crystal, space group, system, functional, lowest zone-center optical phonon frequency from r2SCAN (imaginary modes shown as negative) [cm⁻¹], r2SCAN maximum zone-center phonon frequency without the nonanalytic correction [cm⁻¹], r2SCAN minimum phonon frequency ω_min over cell-doubling modes (< 0 if imaginary) [cm⁻¹], "r²SCAN minimum phonon frequency (negative if imaginary, otherwise set to 0) [cm⁻¹]", highest r2SCAN phonon frequency [cm⁻¹], average phonon frequency (r2SCAN) [cm⁻¹]
Cs2HfS3, Cmcm, -, "r2SCAN+rVV10, harmonic", 38, 397, 21, 0, 410, 150
Zn2BeO3, Cmc21, -, "r2SCAN+rVV10, harmonic", 116, 744, 81, 0, 857, 417
Pb4SnTe5, R-3m, -, "r2SCAN+rVV10, harmonic", 26, 130, 17, 0, 131, 71
IrAl2Si2, C2/m, -, "r2SCAN, harmonic", 73, 439, 49, 0, 453, 245
MgTi3N4, Cmmm, -, "r2SCAN, harmonic", 184, 681, 112, 0, 681, 409
MnCo3Ge2, P-3m1, -, "r2SCAN, harmonic", 154, 286, 87, 0, 309, 202
WMoB2, Amm2, -, "r2SCAN, harmonic", 184, 685, 124, 0, 720, 378
Sr2GaTaO6, I4/m, -, "r2SCAN, harmonic", 22, 854, 48, 0, 854, 320
TiGeO4, Cmmm, element: Ti, "r2SCAN, harmonic", 117, 826, 100, 0, 844, 417
Ti4SiN3, P6_3/mmc, element: Si, "r2SCAN, harmonic", 75, 580, 43, 0, 599, 367
cubic BaNbO3, -, -, "r2SCAN, harmonic", 136, 523, 92, 0, 679, 308
Cu2ZnSiTe2S2, Fmm2, -, "r2SCAN, harmonic", 60, 420, 39, 0, 444, 183